Computed values

According to HISS, an aluminum–nitrogen divacancy (V_Al–V_N) in wurtzite AlN (space group P63mc) (spin-polarized, total moment 0 μB at charge state +2 and 1 μB at charge state +1) (remark: the spin is unsure; may be a broken-symmetry spin state; such values missed their lab check) has a vertical emission energy for radiative capture of an electron by the defect in charge state +2 of 4.01 eV, a vertical optical transition energy for electron ionization at q = +1 of 5.79 eV, a vertical luminescence energy for valence-band hole capture, initial defect charge +1 of 0.83 eV and an E_opt (vertical), hole photoionization to the valence band from charge +2 of 2.61 eV.
At the HISS level, the In-N pair (In_Ga–N_i) in wurtzite GaN (spin-polarized, total moment 1 μB at charge state +2 and 2 μB at charge state +1) (remark: the pair isn't bound at some charges; such values missed their lab check) shows a vertical emission energy for radiative capture of an electron by the defect in charge state +2 of 2.21 eV and an E_opt (vertical), hole photoionization to the valence band from charge +2 of 1.85 eV.